Relaxed structures from a DFT study of O on As's site at the Al core of the 90° Shockley partial in AlAs (F-43m)

They can include metastable forms and reference structures, such as a clean host or a free molecule. Learned potentials proposed many of the starting structures, and made any amorphous part.

The defect in the dipole's cell (Al288As287O, charge +3), relaxed in r2SCAN:
576
Lattice="19.6482 -19.728 0.0167 22.0094 19.728 -0.0284 0 0 16.0645" pbc="T T T"
As 10.992 -10.285 0.023
As 17.976 -10.263 0.009
As 24.895 -10.226 0.008
Al 13.321 -9.432 0.006
Al 20.297 -9.439 0.007
Al 27.21 -9.441 0.002
As 20.337 -6.978 0.011
As 27.231 -6.991 0.008
Al 8.63 -6.251 0.038
Al 22.657 -6.15 0.008
Al 29.542 -6.206 0.026
Al 15.715 -6.147 0.009
As 15.834 -3.686 0.014
As 22.786 -3.688 0.007
As 29.609 -3.74 0.02
Al 18.2 -2.865 0.013
Al 25.111 -2.859 -0.003
Al 3.834 -2.848 0.021
As 18.513 -0.418 0.026
Al 20.855 0.427 -0.001
As 35.481 2.83 0.007
As 21.17 2.875 0.004
Al 16.654 3.745 0.003
Al 23.507 3.71 -0.002
As 30.649 6.106 0.038
As 16.732 6.187 0.01
As 23.621 6.169 0.002
Al 19.036 6.999 0.003
Al 25.954 6.974 0.005
Al 32.988 6.952 0.002
As 12.153 9.433 -0.009
As 25.991 9.441 0
As 19.062 9.453 0.008
Al 14.458 10.226 0.03
Al 28.319 10.243 0.01
Al 21.365 10.283 -0.003
As 21.333 12.748 -0.01
As 28.297 12.717 -0.004
Al 16.727 13.487 -0.003
Al 23.638 13.571 -0.012
As 8.573 -3.781 0.082
Al 30.632 3.624 0.099
As 14.435 12.67 0.076
Al 31.928 -3.015 0.232
Al 13.874 0.582 0.222
As 32.488 -0.608 0.744
Al 11.482 0.633 1.287
As 34.793 -0.618 1.745
As 6.896 -0.407 1.829
As 12.225 -3.545 1.895
As 28.847 -0.472 1.944
Al 24.352 0.429 1.94
Al 39.362 0.436 1.947
As 10.959 2.965 1.877
Al 6.468 3.761 1.914
As 22.063 19.318 1.937
As 16.988 -16.843 2.005
Al 19.293 -16.007 2.007
As 19.174 -13.552 2.011
As 26.064 -13.528 1.986
Al 14.476 -12.764 2.018
Al 21.476 -12.717 2.01
As 14.474 -10.279 2.016
As 21.448 -10.263 2.013
As 28.338 -10.278 2.005
Al 30.652 -9.515 2.011
Al 9.832 -9.45 2.042
Al 16.81 -9.446 2.019
Al 23.752 -9.43 2.017
As 30.645 -7.084 2.018
As 9.858 -6.956 2.045
As 16.852 -6.974 2.027
As 23.787 -6.978 2.015
Al 19.191 -6.155 2.02
Al 26.098 -6.175 2.011
Al 12.188 -6.059 1.97
As 5.003 -3.715 2.027
As 19.32 -3.692 2.028
As 26.195 -3.715 2.005
Al 35.158 -3.049 2.016
Al 7.301 -2.864 2.037
Al 21.663 -2.856 2.011
Al 28.503 -2.93 2.019
Al 14.679 -2.822 2.002
As 21.992 -0.405 1.995
Al 4.53 0.427 2
As 4.214 2.877 1.989
As 17.727 2.871 2.017
As 24.678 2.877 1.996
Al 34.199 3.578 2.018
Al 20.044 3.704 2.014
Al 27.05 3.674 2.004
Al 13.233 3.825 1.96
As 27.131 6.143 2.009
As 34.149 6.075 2.003
As 13.286 6.248 2.004
As 20.158 6.161 2.012
Al 8.712 7.015 1.962
Al 15.602 7 2.016
Al 22.472 6.992 2.01
As 15.612 9.439 2.034
As 29.51 9.431 2.021
As 22.51 9.454 2.008
Al 17.91 10.259 2.016
Al 24.827 10.269 2.008
As 17.876 12.713 2.015
As 24.798 12.736 1.998
Al 27.116 13.544 2.006
Al 20.165 13.553 2
As 20.059 16.015 1.98
Al 22.344 16.858 1.972
Al 32.937 -6.304 2.125
As 15.12 -0.403 2.091
Al 17.447 0.421 2.057
Al 29.479 6.942 2.05
As 31.765 2.78 2.154
As 32.897 -3.868 2.268
Al 31.08 0.41 2.477
As 11.467 -0.317 3.733
As 38.151 -0.42 3.901
Al 27.694 0.414 3.9
Al 35.759 0.416 3.878
Al 7.561 0.631 3.903
Al 9.917 3.775 3.913
As 20.444 -16.849 4.016
Al 22.73 -16.003 4.015
As 15.678 -13.566 4.019
As 22.625 -13.556 4.016
Al 18.001 -12.735 4.017
Al 24.919 -12.732 4.007
As 10.994 -10.295 4.043
As 17.978 -10.273 4.02
As 24.885 -10.286 4.015
Al 27.186 -9.485 4.011
Al 13.313 -9.411 4.016
Al 20.297 -9.445 4.02
As 20.34 -6.986 4.022
As 27.186 -7.049 4.018
As 13.335 -6.911 4
Al 29.502 -6.335 4.026
Al 22.656 -6.153 4.02
Al 8.664 -6.065 4.026
Al 15.696 -6.124 4.033
As 29.494 -3.917 4.01
As 36.297 -3.769 4.045
As 15.785 -3.653 4.045
As 22.781 -3.695 4.016
As 8.676 -3.534 4.006
Al 3.785 -2.892 4.028
Al 18.174 -2.852 4.031
Al 25.102 -2.874 4.01
Al 11.121 -2.77 3.959
As 3.46 -0.434 4.01
As 25.386 -0.419 3.981
Al 1.129 0.43 3.992
Al 20.878 0.426 4.028
As 28.205 2.837 4.034
As 14.276 2.892 3.976
As 21.183 2.876 4.016
As 35.46 2.855 4.004
As 7.601 3.014 3.966
Al 16.603 3.698 4.016
Al 23.52 3.707 4.006
Al 37.799 3.701 3.979
As 9.854 6.21 3.972
As 16.705 6.153 4.026
As 23.633 6.17 4.012
Al 32.989 6.94 4.021
Al 12.154 7.027 4.01
Al 19.016 6.975 4.02
Al 25.966 6.987 4.015
As 19.048 9.431 4.021
As 12.145 9.458 4.02
As 26.012 9.461 4.012
Al 14.465 10.213 4.049
Al 21.351 10.265 4.016
Al 28.343 10.287 4.021
As 21.315 12.727 4.009
As 28.347 12.779 4.007
Al 16.727 13.502 4.032
Al 23.618 13.548 4.005
As 23.499 16.01 3.988
Al 18.894 16.853 3.98
As 18.516 -0.406 4.082
Al 13.941 0.444 4.052
As 30.644 6.1 4.082
As 14.451 12.647 4.092
Al 30.618 3.617 4.151
Al 31.706 -3.043 4.271
As 31.189 -0.625 4.805
As 28.874 -0.618 5.78
As 34.83 -0.479 5.924
Al 39.312 0.425 5.931
Al 10.925 0.654 5.861
As 16.962 -16.851 6.019
Al 19.275 -16.015 6.021
As 19.163 -13.559 6.027
As 26.07 -13.528 6.022
Al 14.512 -12.726 6.029
Al 21.471 -12.731 6.026
As 14.49 -10.253 6.019
As 21.441 -10.275 6.028
As 28.34 -10.269 6.019
Al 23.747 -9.45 6.021
Al 30.65 -9.491 6.048
Al 9.822 -9.426 6.042
Al 16.824 -9.439 6.027
As 16.865 -6.974 6.024
As 23.773 -6.998 6.027
As 9.832 -6.922 6.036
Al 19.201 -6.154 6.028
Al 26.084 -6.208 6.028
Al 12.179 -6.079 6.024
As 26.157 -3.757 6.026
As 5.021 -3.703 6.019
As 19.33 -3.695 6.025
As 12.225 -3.576 6.021
Al 28.468 -3.038 6.008
Al 7.339 -2.863 6.004
Al 21.67 -2.858 6.024
Al 35.138 -2.943 6.037
As 6.942 -0.393 6.014
As 22 -0.409 6.03
Al 4.562 0.436 6.004
Al 24.33 0.442 6.006
As 4.227 2.879 6.001
As 17.716 2.873 6.027
As 24.662 2.888 6.022
As 10.98 3.034 5.991
Al 20.044 3.699 6.02
Al 27.02 3.698 6.02
Al 34.28 3.687 6.05
Al 6.483 3.761 6.033
Al 13.31 3.794 6.015
As 13.288 6.224 6.016
As 20.159 6.159 6.026
As 27.122 6.162 6.029
As 34.2 6.15 6.025
Al 8.715 7.022 5.986
Al 15.603 6.995 6.039
Al 22.476 6.988 6.021
As 29.505 9.449 6.036
As 22.514 9.452 6.022
Al 17.912 10.246 6.031
Al 24.832 10.269 6.019
As 17.881 12.695 6.029
As 24.803 12.737 6.01
Al 20.162 13.554 6.015
Al 27.12 13.555 6.009
As 20.046 16.017 5.995
Al 22.329 16.855 5.994
As 22.021 19.314 5.963
As 30.645 -7.057 6.055
Al 32.949 -6.293 6.113
Al 14.645 -2.794 6.067
Al 17.323 0.434 6.072
Al 29.467 6.967 6.065
As 15.61 9.435 6.057
As 32.919 -3.854 6.198
As 14.894 -0.333 6.175
As 31.946 2.83 6.173
Al 32.607 0.452 6.485
As 10.184 -0.462 7.862
Al 27.93 0.42 7.915
Al 35.984 0.397 7.89
As 20.443 -16.851 8.023
Al 22.729 -16.008 8.028
As 15.681 -13.557 8.04
As 22.633 -13.553 8.028
Al 18.004 -12.728 8.039
Al 24.918 -12.693 8.022
As 10.99 -10.281 8.048
As 17.976 -10.265 8.039
As 24.899 -10.247 8.027
Al 13.323 -9.436 8.032
Al 20.297 -9.439 8.035
Al 27.208 -9.446 8.028
As 13.363 -6.955 8.009
As 20.337 -6.978 8.04
As 27.231 -6.995 8.037
Al 8.603 -6.148 8.045
Al 15.715 -6.147 8.032
Al 22.657 -6.149 8.034
As 36.292 -3.79 8.027
As 15.838 -3.684 8.025
As 22.785 -3.687 8.034
Al 3.819 -2.872 8.028
Al 10.86 -2.861 7.973
Al 18.203 -2.862 8.035
Al 25.111 -2.859 8.026
As 3.52 -0.414 8.044
As 18.52 -0.415 8.033
As 25.541 -0.412 7.955
As 38.299 -0.429 7.981
Al 1.149 0.429 8.009
Al 20.859 0.43 8.019
As 35.483 2.828 8.041
As 7.621 2.916 8.027
As 21.174 2.878 8.032
As 28.235 2.859 8.006
As 14.397 3.028 8.044
Al 23.51 3.713 8.029
Al 37.805 3.709 8.015
Al 9.867 3.83 8.027
Al 16.688 3.773 8.047
As 16.748 6.21 8.048
As 23.624 6.171 8.034
As 9.85 6.251 7.999
Al 12.163 7.016 8.031
Al 19.049 7.01 8.039
Al 25.956 6.98 8.038
Al 32.987 6.955 8.033
As 12.156 9.445 8.03
As 25.995 9.447 8.033
As 19.067 9.461 8.042
Al 21.367 10.285 8.03
Al 28.322 10.259 8.042
As 21.329 12.747 8.024
As 28.298 12.732 8.024
Al 16.729 13.49 8.033
Al 23.634 13.566 8.018
As 23.524 16.03 8.002
Al 18.9 16.835 8.011
Al 29.541 -6.21 8.058
As 8.517 -3.674 8.052
As 29.61 -3.743 8.052
Al 7.932 0.48 8.146
Al 30.632 3.624 8.131
As 30.648 6.108 8.07
Al 14.463 10.233 8.068
As 14.437 12.676 8.111
Al 31.929 -3.018 8.264
Al 13.954 0.636 8.309
As 32.488 -0.609 8.776
Al 11.644 0.648 9.483
As 34.791 -0.617 9.78
As 12.273 -3.594 9.917
As 16.993 -16.841 10.04
Al 19.301 -16.008 10.039
As 19.177 -13.552 10.042
As 26.058 -13.505 10.022
Al 14.477 -12.764 10.049
Al 21.48 -12.719 10.035
As 14.475 -10.279 10.045
As 21.449 -10.264 10.039
As 28.335 -10.258 10.037
Al 16.811 -9.445 10.047
Al 23.753 -9.429 10.033
As 23.786 -6.976 10.039
As 9.856 -6.937 10.031
Al 19.191 -6.153 10.048
Al 26.097 -6.173 10.039
Al 12.204 -6.086 9.998
As 5.031 -3.688 10.043
As 26.193 -3.713 10.035
Al 21.663 -2.854 10.04
Al 28.502 -2.929 10.049
Al 14.714 -2.823 10.026
As 28.844 -0.471 9.975
As 21.992 -0.403 10.021
Al 24.352 0.431 9.969
Al 39.378 0.44 10
As 4.211 2.873 10.015
As 24.679 2.879 10.027
As 10.963 2.966 9.989
Al 34.2 3.579 10.05
Al 20.06 3.71 10.049
Al 27.05 3.676 10.036
Al 6.451 3.785 10.009
Al 13.234 3.832 10.025
As 27.132 6.146 10.042
As 34.15 6.075 10.031
As 20.169 6.167 10.048
Al 8.702 7.039 10.007
Al 22.48 6.999 10.044
As 22.518 9.463 10.041
Al 24.835 10.281 10.039
As 24.811 12.75 10.03
Al 20.171 13.559 10.035
Al 27.128 13.57 10.028
As 20.067 16.021 10.02
Al 22.354 16.864 10.014
As 22.087 19.325 10.018
Al 30.653 -9.508 10.051
Al 9.829 -9.437 10.06
As 30.646 -7.078 10.053
As 16.852 -6.973 10.053
As 19.32 -3.689 10.054
Al 35.158 -3.048 10.052
Al 7.323 -2.791 10.075
As 15.207 -0.416 10.132
Al 4.65 0.435 10.062
Al 17.502 0.418 10.085
As 17.751 2.874 10.053
As 13.295 6.256 10.05
Al 29.48 6.946 10.082
Al 15.609 7.007 10.057
As 15.617 9.446 10.07
As 29.511 9.436 10.052
Al 17.915 10.265 10.051
As 17.881 12.719 10.051
Al 32.938 -6.3 10.161
As 31.765 2.78 10.186
As 32.898 -3.865 10.303
As 7.02 -0.335 10.306
Al 31.078 0.41 10.507
As 11.67 -0.354 11.775
As 38.146 -0.418 11.936
Al 27.69 0.414 11.931
Al 35.756 0.42 11.91
Al 22.737 -15.99 12.041
As 22.626 -13.542 12.044
Al 18.004 -12.731 12.048
Al 24.909 -12.692 12.03
As 24.879 -10.253 12.042
Al 27.184 -9.467 12.044
Al 13.317 -9.417 12.049
Al 20.299 -9.443 12.049
As 13.341 -6.922 12.037
Al 22.656 -6.153 12.049
Al 8.699 -6.103 12.042
As 29.493 -3.911 12.042
As 22.778 -3.694 12.047
As 8.76 -3.549 11.995
Al 25.099 -2.874 12.041
Al 3.83 -2.836 12.026
Al 11.236 -2.761 11.976
As 25.382 -0.418 12.013
As 14.304 2.872 12.009
As 35.462 2.86 12.036
As 7.523 3.016 12.036
Al 16.611 3.697 12.05
Al 23.526 3.71 12.041
Al 37.803 3.705 12.012
Al 9.832 3.797 12.005
As 9.843 6.235 12.003
As 23.639 6.175 12.047
Al 32.989 6.941 12.047
Al 25.97 6.992 12.048
As 26.017 9.469 12.044
Al 21.36 10.278 12.048
As 21.332 12.743 12.042
As 28.361 12.792 12.034
Al 23.637 13.573 12.031
As 23.542 16.04 12.026
Al 18.896 16.856 12.015
As 20.455 -16.841 12.051
As 15.679 -13.561 12.051
As 10.994 -10.294 12.062
As 17.978 -10.269 12.051
As 20.338 -6.983 12.052
As 27.185 -7.034 12.05
Al 29.502 -6.327 12.059
Al 15.702 -6.129 12.063
As 36.299 -3.767 12.08
As 15.8 -3.66 12.077
Al 18.185 -2.851 12.064
As 3.593 -0.375 12.111
As 18.545 -0.407 12.123
Al 1.211 0.447 12.054
Al 14.014 0.412 12.102
Al 20.896 0.426 12.066
As 28.205 2.837 12.066
As 21.193 2.878 12.053
As 30.644 6.1 12.113
As 16.714 6.153 12.06
Al 12.145 7.026 12.051
Al 19.022 6.98 12.053
As 19.057 9.438 12.054
As 12.147 9.459 12.056
Al 14.465 10.215 12.084
Al 28.349 10.291 12.054
As 14.454 12.649 12.126
Al 16.729 13.503 12.066
Al 30.617 3.617 12.182
Al 31.704 -3.039 12.304
Al 7.744 0.632 12.616
As 31.185 -0.622 12.837
Al 10.212 0.592 13.492
As 28.871 -0.616 13.812
As 5.064 -3.638 14.05
Al 7.476 -3.366 14.04
Al 28.466 -3.035 14.04
As 34.822 -0.477 13.952
Al 24.331 0.44 14.044
Al 39.314 0.432 13.955
As 4.228 2.939 14.042
As 10.943 2.908 13.973
Al 13.237 3.724 14.019
Al 6.461 3.887 14.03
As 13.273 6.173 14.041
Al 8.717 7.057 14.012
As 24.82 12.762 14.042
Al 20.165 13.556 14.046
Al 27.145 13.563 14.041
As 20.058 16.021 14.026
Al 22.343 16.867 14.022
As 22.027 19.322 13.978
As 16.967 -16.845 14.051
Al 19.282 -16.009 14.052
As 19.165 -13.553 14.06
As 26.056 -13.427 14.059
Al 14.512 -12.724 14.063
Al 21.472 -12.723 14.056
As 14.49 -10.25 14.057
As 21.44 -10.269 14.061
As 28.343 -10.239 14.052
Al 30.654 -9.479 14.079
Al 9.832 -9.447 14.071
Al 16.825 -9.437 14.061
Al 23.745 -9.44 14.057
As 16.865 -6.973 14.062
As 23.771 -6.99 14.062
As 30.647 -7.047 14.088
As 9.85 -6.949 14.066
Al 32.95 -6.288 14.145
Al 19.201 -6.154 14.063
Al 26.083 -6.204 14.063
Al 12.194 -6.083 14.062
As 26.155 -3.754 14.059
As 19.329 -3.695 14.065
As 12.252 -3.583 14.066
Al 21.67 -2.86 14.061
Al 35.136 -2.941 14.068
Al 14.669 -2.801 14.103
As 22.002 -0.411 14.074
O 6.605 0.25 14.121
Al 17.349 0.426 14.114
Al 4.79 0.543 14.071
As 17.724 2.868 14.061
As 24.663 2.887 14.057
Al 20.047 3.701 14.055
Al 27.021 3.696 14.053
Al 34.28 3.69 14.08
As 20.164 6.163 14.059
As 27.123 6.16 14.062
As 34.199 6.154 14.055
Al 15.582 6.974 14.067
Al 22.48 6.995 14.053
Al 29.468 6.963 14.097
As 15.605 9.419 14.088
As 29.508 9.445 14.067
As 22.523 9.463 14.054
Al 17.907 10.24 14.062
Al 24.843 10.282 14.051
As 17.884 12.691 14.061
As 32.918 -3.85 14.23
As 14.948 -0.353 14.221
As 31.946 2.832 14.205
Al 32.603 0.454 14.517
As 9.991 -0.462 15.718
Al 7.67 0.47 15.652
Al 27.931 0.419 15.949
Al 35.976 0.398 15.915
Al 10.854 -2.799 15.969
As 3.548 -0.391 15.989
As 25.543 -0.413 15.991
As 38.288 -0.431 15.996
Al 1.157 0.44 16.007
As 7.591 2.914 15.976
As 28.236 2.858 16.039
Al 37.803 3.711 16.045
Al 9.852 3.801 15.95
As 9.841 6.231 16.011
Al 12.152 7 16.042
As 23.542 16.039 16.027
Al 18.897 16.833 16.036
As 20.445 -16.842 16.058
Al 22.726 -15.987 16.063
As 15.68 -13.555 16.073
As 22.629 -13.536 16.068
Al 18.003 -12.726 16.072
Al 24.909 -12.665 16.069
As 13.36 -6.947 16.057
As 36.29 -3.793 16.055
As 14.359 2.978 16.051
